{"compound": "CoCp(CO)2 adsorbed on hydroxylated monoclinic ZrO2(-111), with 4.5 bridging OH per nm²", "system": "molecular adsorption, coverage 0.75 nm⁻²", "method": "r2SCAN+rVV10", "adsorbate charge state from Bader charge analysis (net charge, electron gain negative) [e]": -0.01, "change in vacuum level on adsorption [eV]": -0.67}
{"compound": "electron-impact polar dissociation of ScS gas to S⁻ + Sc⁺", "method": "B2GP-PLYP-D3(BJ)//ωB97X-D3(BJ)", "remark": "not checked against measurements", "0 K thermochemical threshold energy [eV]": 9.31}
{"compound": "e + MgH(C2H3) → MgH⁻ + C2H3 (dissociative attachment, gas phase)", "method": "B2GP-PLYP-D3(BJ)//ωB97X-D3(BJ)", "remark": "not checked against measurements", "0 K thermochemical threshold energy [eV]": 2.35}
{"compound": "MoCl2_ads + H_ads → MoCl_ads + HCl_ads on the Si termination of hexagonal MoSi2(10-11)", "method": "optB88-vdW//rev-vdW-DF2", "remark": "this method puts whole depositions too far uphill; a bond is so stretched that an adsorbate may be little more than its pieces", "reaction energy E_rxn, non-interacting separate adsorbates [eV]": 1.16}
{"compound": "β-SiC", "system": "nitrogen at an interstitial site, 3C polytype, charge +2, spin 1/2, about C2v symmetry, nucleus: Si with 4 C at 1.86 to 1.89 Å, 4.38 Å from the atom with the most spin, mean of 4 alike", "method": "PBEsol on HSE06 geometries", "remark": "the isotropic part lacks core polarization", "²⁹Si a_iso [MHz]": -6.25, "axial component b of the ²⁹Si hyperfine tensor (A∥ = a + 2b) [MHz]": -1.14}
{"compound": "B2 MgAu", "space_group": "Pm-3m", "method": "r2SCAN+SOC", "remark": "not checked against measurements", "combined area of the spin-up and spin-down Fermi surfaces [Å⁻²]": 34.1, "vF (Fermi-surface average) [×10⁵ m/s]": 14.1, "density of states at the Fermi level [states/(eV atom)]": 0.270}
{"compound": "amorphous oxide with a metal composition of In:Ga:Zn = 1:2:1", "system": "Zn atom (neighbours O at 1.93, 1.93 and 2.08 Å; nearest metal Ga at 2.81 Å; 2.14 Å from the defect) at an O vacancy holding one H (charge 0; as H on metal; the missing O was bonded to 2 Ga and 1 Zn; nearest metals Ga at 1.6 Å, Zn at 2.1 Å, Ga at 2.3 Å, Ga at 3.1 Å and Zn at 3.1 Å)", "method": "HSE06 on r2SCAN geometries", "remark": "a learned potential made the glass; this form is never the stable one in HSE06", "l = 0 component of the spin population in the atom's PAW augmentation sphere [electrons]": 0.052, "p-projected spin density integrated over the atomic PAW sphere [electrons]": 0.053, "d-orbital spin population in the atom's PAW sphere [electrons]": 0.010}
{"compound": "rhombohedral Pb2ZrTiO6", "space_group": "R3m", "system": "sodium at an interstitial site", "method": "DD-RSH-CAM", "nearest-neighbour Na–O distance, charge state +1 [Å]": 2.13, "nearest-neighbour Na–O distance, charge state 0 [Å]": 2.15}
{"compound": "hexagonal Cd", "space_group": "P63/mmc", "system": "slip by 1/3[2-1-10] on the (0001) plane", "method": "RPBE on r2SCAN geometries", "remark": "not checked against measurements; the true top may lie between two points", "unstable stacking energy, atoms relaxed laterally as well as along the fault normal [mJ/m²]": 24.6}
{"compound": "gaseous Ir(C4H6)⁺", "system": "cation of: (butadiene)iridium", "method": "ωB97M-V//ωB97X-D3(BJ)", "spin multiplicity of the ground state": 1}
{"compound": "BN", "space_group": "F-43m", "system": "Ni on B's site, neutral, 3 unpaired electrons, 1e20 defects/cm³", "method": "PBEsol (partly with r2SCAN force constants) + T-matrix and Boltzmann transport", "remark": "the same calculation in r2SCAN missed its lab check; leaves out scattering by the defect's spin or reorientation; from a small supercell, whose images affect the defect strongly", "phononic thermal conductivity kph at 200 K [W/(m K)]": 567, "phononic thermal conductivity kph at 400 K [W/(m K)]": 326, "phononic thermal conductivity kph at 600 K [W/(m K)]": 272}
{"compound": "a-InGaZnO4 (cooled at 3 K/ps) with interstitial H", "system": "32 sampled electron trap sites, EF at the CBM", "method": "DD-PBE0", "remark": "a learned potential made the glass", "sites stable in the +1 charge state, as a share of all sites [%]": 100}